TaPd6Zn [P4/mmm] | DFT-PBEsol | density of states within about 0.2 eV of the Fermi level 0.459 states/eV per atom | shear modulus (Hill average) 83.25 GPa | Young's modulus (Hill average) 219.8 GPa | elastic constant C11 280.1 GPa | elastic constant C12 170.3 GPa | elastic constant C13 167.9 GPa
HfGe2 [Fddd], keeping the TiGe2 lattice | DFT-HSE06 | density of states within about 0.2 eV of the Fermi level 0.226 states/eV per atom
ordered Sr0.5Ca0.5Al [Amm2] | DFT (LDA) | density of states within about 0.2 eV of the Fermi level 0.552 states/eV per atom | mean Fermi velocity 4.933 10⁵ m/s
AuGeAs2 [C2/m], (100) biaxial strain, ε_∥ = +3%, ε_⊥ = 0 | DFT-HSE06 | density of states within about 0.2 eV of the Fermi level 0.251 states/eV per atom | mean Fermi velocity 10.13 10⁵ m/s | energy relative to the unstrained cell 16.94 meV/atom | mean in-plane stress, positive in tension 4.187 GPa
Pt3CuAl2 [P3m1], +3.6% isotropic strain within the (0001) plane | DFT-HSE06 | density of states within about 0.2 eV of the Fermi level 0.353 states/eV per atom | energy relative to the unstrained cell 25.40 meV/atom | mean in-plane stress, positive in tension 6.783 GPa
LaRh2Si2N [I4/mmm], +4.5% isotropic strain within the (100) plane | DFT-HSE06 | density of states within about 0.2 eV of the Fermi level 0.318 states/eV per atom | energy relative to the unstrained cell 51.38 meV/atom | mean in-plane stress, positive in tension 11.01 GPa
Mo3Ru [P4/mmm] | DFT-r2SCAN | density of states within about 0.2 eV of the Fermi level 1.143 states/eV per atom | mean Fermi velocity 3.643 10⁵ m/s
ZrNiSb [P6_3mc], keeping the TiNiSb lattice | DFT-r2SCAN | density of states within about 0.2 eV of the Fermi level 0.447 states/eV per atom | Drude plasma energy (mean over directions) 2.653 eV | Drude plasma energy (in the basal plane) 1.581 eV | Drude plasma energy (along c) 4.014 eV | resistivity times mean free path, ρλ (mean over directions) 24.33 10⁻¹⁶ Ω m² | resistivity times mean free path, ρλ (in the basal plane) 70.77 10⁻¹⁶ Ω m²
TaNb2 [Cmcm] | SG4 | density of states within about 0.2 eV of the Fermi level 1.458 states/eV per atom
Heusler TiCu2Al, +3% axial strain in the [110] direction | DFT (LDA) | density of states within about 0.2 eV of the Fermi level 0.415 states/eV per atom | mean Fermi velocity 4.971 10⁵ m/s | energy relative to the unstrained cell 6.393 meV/atom | uniaxial stress, positive in tension 5.433 GPa
RhCoPd2As2 [P-4m2] | DFT-PBEsol | density of states within about 0.2 eV of the Fermi level 0.170 states/eV per atom | shear modulus (Hill average) 43.12 GPa | Young's modulus (Hill average) 120.0 GPa | elastic constant C11 240.2 GPa | elastic constant C12 146.3 GPa | elastic constant C13 142.9 GPa
HfVW [P3m1] | DFT (LDA) | density of states within about 0.2 eV of the Fermi level 1.177 states/eV per atom | mean Fermi velocity 2.903 10⁵ m/s